Calculated properties

Y6ScAlN8 (C2/m, monoclinic), uniaxial [001] strain of -3%, laterally clamped; PBEsol; strain energy 12.73 meV per atom; σ_uniaxial (tensile > 0) -10.40 GPa
TiVGe4 (F222), +0.8% uniaxial strain along [100]; PET-MAD-S 1.6 (machine-learned potential); strain energy 0.445 meV per atom; σ_uniaxial (tensile > 0) 1.163 GPa
low quartz (SiO2), (0001) in-plane biaxial strain of -1.5%, no out-of-plane cell relaxation; Tersoff (force field); strain energy 3.132 meV per atom; avg. in-plane stress (+ = tension) -2.545 GPa
rhombohedral Sb (R-3m, rhombohedral), uniaxial [11-20] strain of +1.5%, laterally clamped; r2SCAN; strain energy 2.115 meV per atom; σ_uniaxial (tensile > 0) 1.383 GPa
ZrMoN2 (P-6m2, hexagonal), +1.5% [1-100]/[11-20] shear strain; PET-MAD-S 1.6 (machine-learned potential); strain energy 0.916 meV per atom; shear component of the stress tensor 1.870 GPa
Mn2Ir2SnSi (Pmn21, orthorhombic), ε_biax = -2% in the (001) plane; PET-OMat-S (machine-learned potential); strain energy 3.501 meV per atom; avg. in-plane stress (+ = tension) -1.956 GPa
4H-SiC (P63mc, hexagonal), ε_biax = +0.5% in the (0001) plane; Tersoff (force field); strain energy 0.949 meV per atom; avg. in-plane stress (+ = tension) 2.986 GPa
TaVO5 (Pnma, orthorhombic), (001) in-plane biaxial strain of -3.6%, no out-of-plane cell relaxation; r2SCAN; strain energy 38.31 meV per atom; avg. in-plane stress (+ = tension) -9.974 GPa